DFT results

Calculations on the ordered Ge$_{0.5}$Si$_{0.5}$O$_2$ (001) surface (#14) (t$_{film}$ = 9.4 Å) with vdW-DF-cx yield an EA of 4.61 eV.

With PBEsol, we obtain for the B1 potassium iodide (001) surface (t$_{film}$ = 18.0 Å) an EA of 1.95 eV. Experimentally, KI (Fm-3m) has an electron affinity of 1.2 eV.

Calculations on the InGaO$_3$ (0001) surface (#148) (t$_{film}$ = 4.7 Å) with PBEsol yield an EA of 3.97 eV.

With r²SCAN, we obtain for a two-dimensional structure of TiSSe (#160) (1 ML) an EA of 5.72 eV.

Calculations on a sheet of Zn2PBr (R3m) (4 layers) with r²SCAN (remark: doubtful) yield an EA of 3.84 eV.

With WC, we obtain for the (10-10) surface of CdS (P63/mmc) (13.2 Å film) an EA of 5.24 eV. Measurements on CdS (P63mc) find an electron affinity of 4.5 eV.

Calculations on the cubic aluminum nitride (110) surface (#216) (t$_{film}$ = 13.9 Å) with r2SCAN+rVV10 yield an EA of 2.63 eV. Measurements on AlN (P63mc) find an electron affinity of 1.9 eV.

With PBE0@PBE, we obtain for the rhombohedral perovskite LAO (11-20) surface (t$_{film}$ = 10.7 Å) an EA of 1.59 eV.

Calculations on a two-dimensional structure of arsenic(III) sulfide (#2) (2-layer-thick film) with PBEsol+D3(BJ) yield an EA of 3.43 eV.

With HSE06@PBE, we obtain for the cubic gallium nitride (110) surface (t$_{film}$ = 6.4 Å) an EA of 3.86 eV. In experiments on GaN (wurtzite, P63mc), the electron affinity is 4.2 eV.

With LDA, we obtain for the ordered Sn$_{0.5}$Si$_{0.5}$O$_2$ (100) surface (#113) (t$_{film}$ = 8.9 Å) an EA of 5.96 eV.

Calculations on the InAl$_2$P$_2$As (100) surface (#44) (t$_{film}$ = 6.0 Å) with PBE+D3(BJ) yield an EA of 4.90 eV.

With r2SCAN+rVV10, we obtain for a two-dimensional structure of tin(IV) fluoride (#139) (4-layer-thick film) an EA of 7.02 eV.

With PBE, we obtain for the InAl$_2$As$_3$ (010) surface (#44) (t$_{film}$ = 12.4 Å) an EA of 4.22 eV.

With HSE06@PBE, we obtain for a two-dimensional structure of α-platinum dioxide (#164) (2-layer-thick film) an EA of 5.00 eV.

With PW91, we obtain for the (100) surface of Si3GeSn2 (I-4m2) (4.1 Å film, hydrogen-capped) an EA of 3.37 eV.

With PBE+D4, we obtain for a (110)-oriented slab of indium phosphide (≈8 Å thick, P → As substitution at the outermost P sites) an EA of 3.77 eV.

With PBEsol, we obtain for the tetragonal hafnia (100) surface (t$_{film}$ = 3.6 Å) an EA of 2.26 eV. Experimentally, HfO2 (phase not stated) has an electron affinity of 2.7 eV.

With PBEsol, we obtain for the Mg$_2$ZnO$_3$ (001) surface (#139) (t$_{film}$ = 19.0 Å) an EA of 2.28 eV.

With PBEsol, we obtain for the (010) surface of Sc4AlN5 (Immm) (8.9 Å film) an EA of 3.44 eV.

Calculations on the (010) surface of In3PAsSb (Imm2) (8.7 Å film) with PBEsol yield an EA of 4.04 eV.

Calculations on a sheet of Pb2Sn2S3O with PBEsol yield an EA of 2.60 eV.

With PBE+D3, we obtain for the ordered AlP$_{0.2}$As$_{0.8}$ (11-20) surface (#160) (t$_{film}$ = 8.0 Å) an EA of 4.11 eV.

Calculations on the zinc-blende aluminum phosphide (110) surface (#216) (t$_{film}$ = 3.9 Å) with PBEsol yield an EA of 3.86 eV.